Simulation summary

Ti6Fe5Ir (Cmmm), 193Ir Mössbauer spectrum | DFT-r2SCAN | isomer shift against Ir metal (Ir) 2.28 mm/s
Ce1 Cs1 Na1 S3 (P2$_{1}$/m) | DFT-HSE06 | computed least direct gap 2.37 eV | computed band gap with spin-orbit coupling 2.16 eV
BaIn2Sb4 (Pnma) | r²SCAN+rVV10 | computed least direct gap 0.49 eV | computed band gap with spin-orbit coupling 0.35 eV [experiment: band gap = 0.1 eV (approximate)]
Ag2 Rb1 Ta1 Te4 (Ama2) | r²SCAN+rVV10 | electrons per atom (filled shells, Te 5s) 1.8 | band centre from the valence band top (filled shells, Te 5s) -11.01 eV | electrons per atom (filled shells, Te 5p) 4.6 | band centre from the valence band top (filled shells, Te 5p) -2.38 eV
Co1 F4 Fr1 O2 Ta1 (C2) | r²SCAN+U | Neel temperature 11 K | mean field temperature 29 K | Curie Weiss temperature -28 K | magnon bandwidth 4.8 meV | fastest magnon speed 2.7 km/s | slowest magnon speed 0.83 km/s
Ca3 N8 W1 Zr3 (R$\bar{3}$m) | DFT-HSE06 | computed band gap 1.33 eV
In4 Zr5 (P6$_{3}$/mcm) | DFT-r2SCAN | mean Bader basin volume (Zr) 18.6 Å³ | mean Bader basin volume (In) 27.2 Å³
Pd8PtAl2 (C2/m) | DFT-r2SCAN | states at the Fermi level per eV per atom of its element (Pd 4d) 0.52 | states at the Fermi level per eV per atom of its element (Pt 5d) 1.13 | states at the Fermi level per eV per atom of its element (Al 3p) 0.18
Ag1 F8 Fr2 (I4/mmm) | r²SCAN shifted to the HSE06 gap | refractive index at long wavelengths 1.79 | electronic permittivity 3.22 | refractive index at 589 nm 2.02 | birefringence at long wavelengths 0.365 | birefringence at 589 nm 0.823 | onset of direct absorption at 1 per μm 2.45 eV
Ga1 Na1 O1 S1 (Pmc2$_{1}$) | DFT-r2SCAN | formation energy -1.61 eV per atom
Mg1 Pd4 Y3 (P4/mmm) | DFT-r2SCAN | resistivity times mean free path along worst axis 13.2 ×10⁻¹⁶ Ω m²
BiZnO2F (P4mm) | DFT-r2SCAN | hole mass (in the ab plane) 0.79 m_e
Al3 Au1 La2 (P6$_{3}$/mmc) | DFT-r2SCAN | unscreened plasma energy of free electrons 3.42 eV | least unscreened plasma energy over polarisations 2.92 eV | lowest plasmon 12.98 eV | plasmonic quality −ε1/ε2 at 633 nm 0.10 | sunlight absorbed by an opaque piece 38 % | daylight through a 10 nm film 19 %
BaSr8 (C2/m) | DFT-r2SCAN | elastic constant (C46) -0.3 GPa
NaPtI4 (C2/m) | r²SCAN+rVV10 shifted to the HSE06 gap | refractive index at long wavelengths 3.03 | electronic permittivity 9.16 | refractive index at 589 nm 3.35 | birefringence at long wavelengths 0.618 | birefringence at 589 nm 0.860 | onset of direct absorption at 1 per μm 0.95 eV
Li3Mg2F7 (Cmc21) | DFT-r2SCAN | electron density of states mass 0.65 m_e | effective density of conduction states at 300 K 1.3e+19 per cm³ | distance to the next conduction band 1.57 eV | hole mass 16 m_e | hole density of states mass 11 m_e | effective density of valence states at 300 K 9e+20 per cm³
SrMg5In2 (Immm) | DFT-r2SCAN | interband ε2 (0.5 eV) 39 | interband ε2 (0.75 eV) 26 | interband ε2 (1 eV) 22 | interband ε2 (1.25 eV) 25 | interband ε2 (1.5 eV) 34 | interband ε2 (2 eV) 28
Cs1 O8 Pr1 W2 (C2/c) | DFT-HSE06 (remark: 4f levels left out) | computed least direct gap 5.26 eV | computed band gap with spin-orbit coupling 5.19 eV | computed least direct gap with spin-orbit coupling 5.20 eV
Ca1 In15 Sn4 (P4/mmm) | DFT-r2SCAN | volume 26.6 Å³ per atom
USnTe (P4/nmm) | r²SCAN+rVV10 | mean Bader basin volume (U) 22.9 Å³ | mean Bader basin volume (Sn) 28.0 Å³ | mean Bader basin volume (Te) 34.0 Å³
(H$_{3}$O)$_{4}$(SO$_{4}$)$_{2}$·9H$_{2}$O (Cm) | r²SCAN+rVV10 | hole mass (at 10° from the normal to the ab plane) 9.7 m_e | hole mass (at 10° from a) 37 m_e
BP3N6 (P21/c) | DFT-r2SCAN | computed band gap 5.06 eV
Pd4Al3Ge (R3) | DFT-r2SCAN | elastic constant (C15) 0.8 GPa
Ba2YO4 (I4/mmm) | DFT-r2SCAN | states at the Fermi level per eV per atom of its element (Ba 5d) 0.064 | states at the Fermi level per eV per atom of its element (Y 4d) 0.021 | states at the Fermi level per eV per atom of its element (O 2p) 0.88